Computed values

According to DFT-HSE06, Rb2GeClBr3 (space group Immm) has a formation energy of -1.43 eV atom⁻¹.